Simulation summary

Q: What does transition-state theory on ωB97M-V//r2SCAN+rVV10 give for tetrakis(ethylmethylamido)hafnium adsorbed on amorphous HfO2 surface bearing 6.7 OH groups per nm² (cell footprint 1.19 nm², gas pressure set to 10 Pa) (remark: not checked against measurements; crowded by its periodic images; includes a rearrangement of the surface; one patch of a glass that a learned potential made)?
A: The log10 of the equilibrium fractional coverage by the intact molecule, ignoring reactions (250 °C) is 0.0.